Computed values

Formula  System  Functional  Remark  Isotropic ¹¹B hyperfine coupling a [MHz]  Axial ¹¹B hyperfine coupling b (A∥ = a + 2b) [MHz]
c-boron nitride  Cr substitutional on B (CrB), charge -2, spin 5/2, about Td symmetry, nucleus: B with 4 N at 1.48 to 1.59 Å, 2.58 Å from the atom with the most spin, mean of 12 alike  r2SCAN on HSE06 geometries  in a test radical the isotropic part was over 25% off the all-electron value  2.63  1.07